Simulation summary

- GeInSc (Cmcm): SOGGA electronic density of states near the Fermi level (within about 0.2 eV) 0.425 states/eV per atom
- Cu8Li (I4/mmm): r2SCAN+SOC electronic density of states near the Fermi level (within about 0.2 eV) 0.293 states/eV per atom
- MoTe6V2 (C2/m), uniaxially strained by -0.75% along [100]: r2SCAN (remark: doubtful) electronic density of states near the Fermi level (within about 0.2 eV) 0.348 states/eV per atom
- CrRh5 (P4/mmm), -2.4% uniaxial strain along [100]: r2SCAN electronic density of states near the Fermi level (within about 0.2 eV) 1.081 states/eV per atom, strain energy per atom 11.75 meV atom⁻¹, σ (uniaxial, tension positive) -12.02 GPa
- Al2Co3Cu (P3m1), under 3 GPa pressure: v2-sregTM electronic density of states near the Fermi level (within about 0.2 eV) 0.645 states/eV per atom, electron spin polarization in an energy window around EF -35.37 %, maximum local spin moment 1.455 μ_B
- PtSc2SnO6 (R3): r2SCAN electronic density of states near the Fermi level (within about 0.2 eV) 0.677 states/eV per atom
- CaAu4Sb2 (R-3m): BEEF-vdW electronic density of states near the Fermi level (within about 0.2 eV) 0.225 states/eV per atom
- Al2BaO6Sn (P4/mmm), same cell size and shape as BaTi2SnO6: HSE06 electronic density of states near the Fermi level (within about 0.2 eV) 0.127 states/eV per atom
- L12 Ni3Pt, ε_biax = +1% in the (111) plane: WC electronic density of states near the Fermi level (within about 0.2 eV) 1.622 states/eV per atom, ⟨vF⟩ 2.538 10⁵ m/s, electron spin polarization in an energy window around EF -62.34 %, maximum local spin moment 0.719 μ_B, MAE (positive for easy axis) 0.063 meV atom⁻¹, uniaxial magnetocrystalline anisotropy constant Ku (positive for easy axis) 0.854 MJ/m³
- Ni4Pd3Pt (I4/mmm), ε_biax = +1.5% in the (001) plane: r2SCAN electronic density of states near the Fermi level (within about 0.2 eV) 1.176 states/eV per atom, electron spin polarization in an energy window around EF -76.92 %, maximum local spin moment 0.894 μ_B
- Ga2S2Te (R-3m), -3% biaxial (0001) strain at constant perpendicular cell length: r2SCAN+D4 electronic density of states near the Fermi level (within about 0.2 eV) 0.216 states/eV per atom
- Cu4MgSn (C2/m), same cell size and shape as Cu4ZnSn: PBEsol electronic density of states near the Fermi level (within about 0.2 eV) 0.248 states/eV per atom
- Ti6Ga2P (P-62m): PBEsol electronic density of states near the Fermi level (within about 0.2 eV) 0.835 states/eV per atom
- Ag3Co2Cu3 (Amm2), [010], [001] shear strain component = +4.5%: PBEsol electronic density of states near the Fermi level (within about 0.2 eV) 1.015 states/eV per atom, electron spin polarization in an energy window around EF -70.69 %, maximum local spin moment 1.538 μ_B, strain energy per atom 6.308 meV atom⁻¹, shear stress σs 3.401 GPa
- AgCu2Cl4 (P-42m): PBEsol (remark: doubtful: the average over energy may be far from the value at the Fermi level itself, and can even change the other way) electronic density of states near the Fermi level (within about 0.2 eV) 1.048 states/eV per atom
- Rh2CoGe (I4/mmm): MVS electronic density of states near the Fermi level (within about 0.2 eV) 0.913 states/eV per atom, ⟨vF⟩ 2.815 10⁵ m/s, electron spin polarization in an energy window around EF -67.22 %, maximum local spin moment 2.045 μ_B